Within DFT-LDA, Heusler TiNi$_{2}$In (+0.75% biaxial strain in the (001) plane) is found to have a near-Fermi-level density of states (DOS, window half-width ≈ 0.2 eV) of 0.842 states/eV per atom, a mean Fermi speed of 2.809 10⁵ m/s, a total energy per atom referenced to zero strain of 0.638 meV per atom and an average of the two in-plane principal stresses (tension taken as positive) of 1.077 GPa.
Within GGA-PBE, PtPd$_{2}$ (I4/mmm, No. 139) (+2% uniaxial strain along [100], other dimensions held) is found to have a near-Fermi-level density of states (DOS, window half-width ≈ 0.2 eV) of 2.129 states/eV per atom, a total energy per atom referenced to zero strain of 5.128 meV per atom and a uniaxial stress (tension positive) of 5.014 GPa.
Bi$_{2}$RuAlO$_{6}$ (R-3, No. 148) was studied in r²SCAN, where its near-Fermi-level density of states (DOS, window half-width ≈ 0.2 eV) equals 0.402 states/eV per atom, its spin polarization near the Fermi level equals -99.86 % and its maximum local spin moment equals 0.767 μ_B.
Within GGA-PBE, YIn$_{3}$Si$_{2}$ (P6/mmm, No. 191) is found to have a near-Fermi-level density of states (DOS, window half-width ≈ 0.2 eV) of 0.588 states/eV per atom.
ZrV3C4 (R-3m) was studied in GGA-PBE, where its near-Fermi-level density of states (DOS, window half-width ≈ 0.2 eV) equals 0.504 states/eV per atom.
Ni3Cu3Sn2 (Pm) was studied in revPBE+SOC, where its near-Fermi-level density of states (DOS, window half-width ≈ 0.2 eV) equals 0.499 states/eV per atom.
hcp iron (P6$_{3}$/mmc, No. 194) was studied in r²SCAN (remark: doubtful), where its near-Fermi-level density of states (DOS, window half-width ≈ 0.2 eV) equals 1.175 states/eV per atom and its mean Fermi speed equals 3.813 10⁵ m/s.
GaSn (P6$_{3}$/mmc, No. 194) was studied in GGA-PBEsol, where its near-Fermi-level density of states (DOS, window half-width ≈ 0.2 eV) equals 0.439 states/eV per atom and its mean Fermi speed equals 10.78 10⁵ m/s.
Li$_{2}$AgSn (F-43m, No. 216) (at 10 GPa) was studied in GGA-PBEsol, where its near-Fermi-level density of states (DOS, window half-width ≈ 0.2 eV) equals 0.228 states/eV per atom, its mean Fermi speed equals 11.04 10⁵ m/s, its direction-averaged ω$_{p}$ equals 7.087 eV and its ⟨ρλ⟩ (orientational average) equals 11.06 10⁻¹⁶ Ω m².
Within GGA-PBE, HfNb$_{4}$N$_{5}$ (Immm, No. 71) is found to have a near-Fermi-level density of states (DOS, window half-width ≈ 0.2 eV) of 0.349 states/eV per atom.
Within GGA-PBE, α-molybdenum disilicide (I4/mmm, No. 139) (+1.6% uniaxial strain along [110]) is found to have a near-Fermi-level density of states (DOS, window half-width ≈ 0.2 eV) of 0.084 states/eV per atom, a total energy per atom referenced to zero strain of 4.315 meV per atom and a uniaxial stress (tension positive) of 6.385 GPa.
Within GGA-PBE, LiNbNCl (P-6m2, No. 187) (at 9 GPa) is found to have a near-Fermi-level density of states (DOS, window half-width ≈ 0.2 eV) of 0.485 states/eV per atom.
tetragonal rutile vanadium dioxide was studied in PW91, where its near-Fermi-level density of states (DOS, window half-width ≈ 0.2 eV) equals 0.485 states/eV per atom, its spin polarization near the Fermi level equals 90.66 % and its maximum local spin moment equals 0.910 μ_B.
Ta$_{5}$SbAs$_{3}$ (Cm, No. 8) (+2% biaxial strain in the (001) plane) was studied in GGA-PBE, where its near-Fermi-level density of states (DOS, window half-width ≈ 0.2 eV) equals 0.368 states/eV per atom.
cubic niobium carbide was studied in GGA-PBEsol, where its near-Fermi-level density of states (DOS, window half-width ≈ 0.2 eV) equals 0.362 states/eV per atom, its mean Fermi speed equals 8.189 10⁵ m/s, its direction-averaged ω$_{p}$ equals 7.581 eV and its ⟨ρλ⟩ (orientational average) equals 7.068 10⁻¹⁶ Ω m².
Within PBE+D3(BJ), Ge$_{2}$SSe$_{3}$ (P3m1, No. 156) is found to have a near-Fermi-level density of states (DOS, window half-width ≈ 0.2 eV) of 0.214 states/eV per atom, an arithmetic mean of the Voigt and Reuss shear moduli of 20.31 GPa, a polycrystalline Young's modulus (Hill) of 51.87 GPa, an elastic constant C$_{11}$ of 117.8 GPa, an elastic constant C$_{12}$ of 44.83 GPa and an elastic constant C$_{13}$ of 17.06 GPa.
VPF (Cmmm, No. 65) (on the lattice of NbPF) was studied in GGA-PBE, where its near-Fermi-level density of states (DOS, window half-width ≈ 0.2 eV) equals 0.469 states/eV per atom, its spin polarization near the Fermi level equals 49.87 % and its maximum local spin moment equals 1.768 μ_B.
mercury sulfide (HgS) (P3$_{1}$21, No. 152) was studied in optB88-vdW, where its near-Fermi-level density of states (DOS, window half-width ≈ 0.2 eV) equals 0.390 states/eV per atom.
Fe$_{2}$CoNi$_{2}$ (R-3m, No. 166) was studied in r²SCAN, where its near-Fermi-level density of states (DOS, window half-width ≈ 0.2 eV) equals 0.801 states/eV per atom, its spin polarization near the Fermi level equals -67.25 % and its maximum local spin moment equals 2.839 μ_B.
A two-dimensional (2D) nanosheet of TiSSe (+2.4% uniaxial strain in its plane, at right angles to a shortest lattice vector) was studied in revPBE (remark: doubtful), where its near-Fermi-level density of states (DOS, window half-width ≈ 0.2 eV) equals 0.139 states/eV per atom.
PtNi$_{3}$Ti$_{2}$Si$_{2}$ (Pm, No. 6) (+2.4% uniaxial strain along [001], other dimensions held) was studied in rSCAN, where its near-Fermi-level density of states (DOS, window half-width ≈ 0.2 eV) equals 0.437 states/eV per atom.
Within GGA-PBE, HfZr$_{2}$VN$_{4}$ (P4mm, No. 99) (+1% biaxial strain in the (001) plane) is found to have a near-Fermi-level density of states (DOS, window half-width ≈ 0.2 eV) of 0.490 states/eV per atom, a spin polarization near the Fermi level of 33.80 %, a maximum local spin moment of 1.637 μ_B, a total energy per atom referenced to zero strain of 3.677 meV per atom and an average of the two in-plane principal stresses (tension taken as positive) of 5.301 GPa.
A two-dimensional (2D) nanosheet of HfSeTe (+0.75% biaxial strain in its plane) was studied in GGA-PBEsol, where its near-Fermi-level density of states (DOS, window half-width ≈ 0.2 eV) equals 0.215 states/eV per atom, its total energy per atom referenced to zero strain equals 0.859 meV per atom and its average in-plane stress (tensile positive) equals 0.539 N/m.
Within LDA+SOC, HfSSe (P6$_{3}$mc, No. 186) (remark: doubtful) is found to have a near-Fermi-level density of states (DOS, window half-width ≈ 0.2 eV) of 0.175 states/eV per atom.
Co$_{2}$NiCu (I4/mmm, No. 139) was studied in GGA-PBEsol, where its near-Fermi-level density of states (DOS, window half-width ≈ 0.2 eV) equals 1.157 states/eV per atom, its mean Fermi speed equals 2.656 10⁵ m/s, its spin polarization near the Fermi level equals -72.14 %, its maximum local spin moment equals 1.630 μ_B, its direction-averaged ω$_{p}$ equals 6.149 eV and its ab-plane unscreened plasma frequency equals 6.172 eV.
TiCo$_{2}$Ni (P4/mmm, No. 123) was studied in DFT-LDA, where its near-Fermi-level density of states (DOS, window half-width ≈ 0.2 eV) equals 1.138 states/eV per atom, its mean Fermi speed equals 2.194 10⁵ m/s, its spin polarization near the Fermi level equals -23.85 % and its maximum local spin moment equals 0.687 μ_B.
Zr4NbN5 (R-3m) was studied in GGA-PBEsol, where its near-Fermi-level density of states (DOS, window half-width ≈ 0.2 eV) equals 0.323 states/eV per atom.
NbTaMo2 (Fm-3m) was studied in r2SCAN+rVV10, where its near-Fermi-level density of states (DOS, window half-width ≈ 0.2 eV) equals 0.557 states/eV per atom.
A two-dimensional (2D) nanosheet of Nb$_{2}$MoWS$_{8}$ was studied in revPBE, where its near-Fermi-level density of states (DOS, window half-width ≈ 0.2 eV) equals 0.465 states/eV per atom.
Within LDA (VWN), WMoIrPt (Pmm2, No. 25) (-1% uniaxial strain along [001]) is found to have a near-Fermi-level density of states (DOS, window half-width ≈ 0.2 eV) of 0.516 states/eV per atom and a mean Fermi speed of 5.292 10⁵ m/s.
Co$_{3}$Pd (C2/m, No. 12) (spins ferromagnetic) was studied in RPBE, where its near-Fermi-level density of states (DOS, window half-width ≈ 0.2 eV) equals 0.964 states/eV per atom, its mean Fermi speed equals 3.102 10⁵ m/s, its spin polarization near the Fermi level equals -72.45 % and its maximum local spin moment equals 1.837 μ_B.
Within r2SCAN+rVV10, molybdenum (Mo) (Im-3m, No. 229) is found to have a near-Fermi-level density of states (DOS, window half-width ≈ 0.2 eV) of 0.563 states/eV per atom, a mean Fermi speed of 8.309 10⁵ m/s, an arithmetic mean of the Voigt and Reuss shear moduli of 128.5 GPa, a polycrystalline Young's modulus (Hill) of 334.2 GPa, an elastic constant C$_{11}$ of 500.1 GPa and an elastic constant C$_{12}$ of 168.5 GPa. As measured, it has a shear modulus of 117 GPa (297 K), a Young's modulus of 320 GPa (fiber), a C11 of 460 GPa (bcc) and a C12 of 176 GPa (bcc, single crystal, 298 K).